DFT results

- face-centered cubic Ni, (001) facet, 6.9 Å slab: CHGNet 0.3.0 (machine-learned potential) surface energy 1.97 J/m^2 [expt.: Ni (Fm-3m): mean surface energy = 2.28 J/m² (solid-vapor surface)]
- Nb<sub>2</sub>VSi<sub>6</sub> (C222, #21), (001) facet, 6.5 Å slab: PET-OMat-S (machine-learned potential) surface energy 1.89 J/m^2